First-principles data

InSiTe$_3$, substitutional gallium on the indium site (GaIn) in a sheet, 1 in 6 | DFT-HSE06 | E$_{vac}$ − E$_{CBM}$ 4.36 eV
(010) ordered Mg$_{0.4}$Zn$_{0.6}$S$_{0.2}$Se$_{0.8}$ surface [Cm, no. 8], 4.0 Å film | DFT-HSE06 | E$_{vac}$ − E$_{CBM}$ 2.97 eV
(100) ordered Mg$_{0.5}$Cd$_{0.25}$Zn$_{0.25}$O surface [I$\bar{4}$2m, no. 121], 7.1 Å film | r2SCAN+D3(BJ)-ATM | E$_{vac}$ − E$_{CBM}$ 6.02 eV
(110) Cd$_2$ZnSSe$_2$ surface [Cmc2$_1$, no. 36], 18.6 Å film | r2SCAN+D4 | E$_{vac}$ − E$_{CBM}$ 4.53 eV
(110) Rb$_2$KOCl surface [Cmcm, no. 63], 3.9 Å film | DFT-HSE06 | E$_{vac}$ − E$_{CBM}$ 0.91 eV
(010) ordered Cd$_{0.75}$Hg$_{0.25}$S$_{0.75}$Se$_{0.25}$ surface [Cm, no. 8], 6.3 Å film | vdW-DF2 | E$_{vac}$ − E$_{CBM}$ 4.74 eV
CsNaTe [P4/nmm], (100) surface, 10.5 Å film | DFT-r2SCAN | E$_{vac}$ − E$_{CBM}$ 1.37 eV
ordered SnS$_{0.4}$Se$_{1.6}$ [C2/m, no. 12], 2D form, 2 layers | PBEsol+D3 | E$_{vac}$ − E$_{CBM}$ 5.25 eV
platinum diselenide [R$\bar{3}$m, no. 166], 2D form, 1 layer | r2SCAN+rVV10 | E$_{vac}$ − E$_{CBM}$ 4.38 eV
(11$\bar{2}$0) HgZn$_2$Se$_2$Te surface [P3m1, no. 156], 4.2 Å film | DFT-r2SCAN | E$_{vac}$ − E$_{CBM}$ 3.59 eV
(100) CdHg$_2$SeTe$_2$ surface [Cmc2$_1$, no. 36], 13.5 Å film | DFT-HSE06 | E$_{vac}$ − E$_{CBM}$ 4.30 eV
(11$\bar{2}$0) TlCrVI$_6$ surface [P312, no. 149], 3.5 Å film | DFT (LDA) (remark: doubtful: a label or description may not fit the structure that was computed) | E$_{vac}$ − E$_{CBM}$ 4.70 eV
half-Heusler LiZnAs [F-43m], (110) surface, 4.2 Å film | DFT-PBEsol | E$_{vac}$ − E$_{CBM}$ 2.72 eV
(110) ordered InSe$_{0.5}$S$_{0.5}$ surface [Pmn2$_1$, no. 31], 3.8 Å film | HSE12 | E$_{vac}$ − E$_{CBM}$ 4.33 eV
(001) In$_2$HfCl$_2$Br$_4$ surface [C2/m, no. 12], 11.9 Å film | HLE17 | E$_{vac}$ − E$_{CBM}$ 4.94 eV
YCrO3 [Pnma], (001) surface, 5.2 Å film | DFT-PBEsol (remark: not the ground state) | E$_{vac}$ − E$_{CBM}$ 3.50 eV